| crystal | symmetry | functional | heat of formation [eV atom⁻¹] |
|---|---|---|---|
| TaGeSi | C2/c, #15 | optB88-vdW | -0.18 |